{"compound": "CdCuSm", "space_group": "P-62m", "method": "r2SCAN meta-GGA", "Drude plasma frequency in the a direction [eV]": 3.4, "c-axis plasma frequency [eV]": 5.0}
{"compound": "Al3Sc4Zn", "space_group": "R-3m", "method": "r2SCAN meta-GGA", "plasma energy ħω_p [eV]": 3.5, "root-mean-square Fermi velocity [×10⁶ m/s]": 0.45, "Allen–Dynes logarithmically averaged phonon energy [meV]": 19, "ħω̄_2 [meV]": 24, "λ⟨ω²⟩ [meV²]": 100, "energy below which phonons contribute 50% of the EPC constant λ [meV]": 22}
{"compound": "TiGeSb", "space_group": "P4/nmm", "method": "r2SCAN meta-GGA", "Drude plasma frequency in the a direction [eV]": 4.7, "c-axis plasma frequency [eV]": 2.3}
{"compound": "YAgSb2", "space_group": "P4/nmm", "method": "r2SCAN meta-GGA", "plasma energy ħω_p [eV]": 4.6, "root-mean-square Fermi velocity [×10⁶ m/s]": 0.81, "Allen–Dynes logarithmically averaged phonon energy [meV]": 12, "ħω̄_2 [meV]": 14, "λ⟨ω²⟩ [meV²]": 65, "energy below which phonons contribute 50% of the EPC constant λ [meV]": 14}